the gas-phase dissociation SnMe3(OH) → SnMe3 + OH by CCSD(T)//ωB97X-D3(BJ) (remark: not checked against measurements) -> 0 K bond dissociation energy 4.16 eV
gas-phase fragmentation of Se(SiH₃) into atomic selenium and SiH₃ by PBE0-D3(BJ)//ωB97X-D3(BJ) (remark: not checked against measurements) -> 0 K bond dissociation energy 3.17 eV
HfF₂Cl₂ → HfFCl₂ + F (gas phase) by r2SCAN-D4//ωB97X-D3(BJ) (remark: not checked against measurements) -> 0 K bond dissociation energy 6.88 eV
reaction SnCl₂(NH₂)(g) → SnCl₂(g) + NH₂(g) by r2SCAN-D4//ωB97X-D3(BJ) (remark: not checked against measurements) -> 0 K bond dissociation energy 1.31 eV
gas-phase dissociation ZnMe(NMe2) → ZnMe + NMe2 by CCSD(T)//ωB97X-D3(BJ) (remark: not checked against measurements) -> 0 K bond dissociation energy 3.19 eV
the gas-phase dissociation SnOCl → SnO + Cl by r2SCAN-D4//ωB97X-D3(BJ) (remark: not checked against measurements) -> 0 K bond dissociation energy 2.09 eV
gas-phase dissociation GaCl2(NHtBu) → GaCl2 + NHtBu by B2GP-PLYP-D3(BJ)//ωB97X-D3(BJ) (remark: not checked against measurements) -> 0 K bond dissociation energy 3.54 eV
gas-phase dissociation GeMe3(OMe) → GeMe3 + OCH3 by r2SCAN-D4//ωB97X-D3(BJ) (remark: not checked against measurements) -> 0 K bond dissociation energy 3.75 eV
gas-phase dissociation TaMeCl → TaMe + Cl by CCSD(T)//ωB97X-D3(BJ) (remark: not checked against measurements; a ground state's spin is unsure) -> 0 K bond dissociation energy 4.72 eV
InH(OH)₂ → In(OH)₂ + H (gas phase) by CCSD(T)//ωB97X-D3(BJ) (remark: not checked against measurements) -> 0 K bond dissociation energy 2.93 eV
the gas-phase dissociation Ru(allyl)Cl(CO) → Ru(allyl)Cl + CO by r2SCAN-D4//ωB97X-D3(BJ) (remark: not checked against measurements) -> 0 K bond dissociation energy 2.35 eV
the gas-phase dissociation PtOCl2 → PtCl2 + O by B2GP-PLYP-D3(BJ)//ωB97X-D3(BJ) (remark: not checked against measurements; a ground state's spin is unsure) -> 0 K bond dissociation energy 2.58 eV
SbOCl₂ → SbOCl + Cl (gas phase) by PBE0-D3(BJ)//ωB97X-D3(BJ) (remark: not checked against measurements) -> 0 K bond dissociation energy 1.91 eV
the gas-phase dissociation tfac → CH3C(O)CHCO + CF3, parent molecule: the neutral radical of the trifluoroacetylacetonato ligand by ωB97M-V//ωB97X-D3(BJ) (remark: not checked against measurements) -> 0 K bond dissociation energy 1.22 eV
PtO(OH)₂ → Pt(OH)₂ + O (gas phase) by CCSD(T)//ωB97X-D3(BJ) (remark: not checked against measurements; some of this molecule's thresholds have a large triples correction; a ground state's spin is unsure) -> 0 K bond dissociation energy 3.25 eV
the gas-phase dissociation ZrCp(NH2) → ZrCp + NH2 by CCSD(T)//ωB97X-D3(BJ) (remark: not checked against measurements; a ground state's spin is unsure) -> 0 K bond dissociation energy 4.50 eV
the gas-phase dissociation MoCpCl → MoCp + Cl by r2SCAN-D4//ωB97X-D3(BJ) (remark: not checked against measurements) -> 0 K bond dissociation energy 5.27 eV
SeBr(NH₂) → Se(NH₂) + Br (gas phase) by B2GP-PLYP-D3(BJ)//ωB97X-D3(BJ) (remark: not checked against measurements) -> 0 K bond dissociation energy 2.04 eV
reaction FeCl(CO)₃(g) → FeCl(CO)₂(g) + CO(g) by ωB97M-V//ωB97X-D3(BJ) (remark: not checked against measurements; a ground state's spin is unsure) -> 0 K bond dissociation energy 0.50 eV
CH₃CF₂CH₃ → CH₃CF₂CH₂ + H (gas phase), parent molecule: 2,2-difluoropropane by r2SCAN-D4//ωB97X-D3(BJ) (remark: not checked against measurements) -> 0 K bond dissociation energy 4.21 eV
gas-phase dissociation Si(NMe2)(OMe)2 → Si(NMe2)(OMe) + OCH3 by PBE0-D3(BJ)//ωB97X-D3(BJ) (remark: not checked against measurements) -> 0 K bond dissociation energy 2.69 eV
PF₄ → PF₃ + F (gas phase) by r2SCAN-D4//ωB97X-D3(BJ) (remark: not checked against measurements) -> 0 K bond dissociation energy 2.72 eV
the gas-phase dissociation MoF3Cl2 → MoF3Cl + Cl by B2GP-PLYP-D3(BJ)//ωB97X-D3(BJ) (remark: not checked against measurements) -> 0 K bond dissociation energy 2.50 eV
the gas-phase dissociation CrOBr3 → CrOBr2 + Br by r2SCAN-D4//ωB97X-D3(BJ) (remark: not checked against measurements) -> 0 K bond dissociation energy 2.21 eV
dissociation of gaseous TeI into Te and I atoms by PBE0-D3(BJ)//ωB97X-D3(BJ) (remark: not checked against measurements) -> 0 K bond dissociation energy 1.93 eV
the gas-phase dissociation TaCl4(NHtBu) → TaCl3(NHtBu) + Cl by PBE0-D3(BJ)//ωB97X-D3(BJ) (remark: not checked against measurements) -> 0 K bond dissociation energy 3.73 eV
gas-phase dissociation Mo(C4H6)(CO)2 → Mo(CO)2 + 1,3-C4H6, ligand: butadiene by ωB97M-V//ωB97X-D3(BJ) (remark: not checked against measurements; a ground state's spin is unsure) -> 0 K bond dissociation energy 2.97 eV
C₂F₅–C₂F₅ bond cleavage in gas-phase C₄F₁₀, parent molecule: decafluorobutane by r2SCAN-D4//ωB97X-D3(BJ) (remark: not checked against measurements) -> 0 K bond dissociation energy 3.38 eV
the gas-phase dissociation MnI(CO)4 → MnI(CO)3 + CO by PBE0-D3(BJ)//ωB97X-D3(BJ) (remark: not checked against measurements; a ground state's spin is unsure) -> 0 K bond dissociation energy 1.29 eV
gas-phase dissociation MoCpH(CO)2 → MoCpH(CO) + CO by PBE0-D3(BJ)//ωB97X-D3(BJ) (remark: not checked against measurements; a ground state's spin is unsure) -> 0 K bond dissociation energy 2.25 eV
reaction WOF₄(AsH₃)(g) → WOF₄(g) + AsH₃(g) by PBE0-D3(BJ)//ωB97X-D3(BJ) (remark: not checked against measurements) -> 0 K bond dissociation energy 0.36 eV
CF₂Br₂ → CF₂Br + Br (gas phase) by r2SCAN-D4//ωB97X-D3(BJ) (remark: not checked against measurements) -> 0 K bond dissociation energy 2.64 eV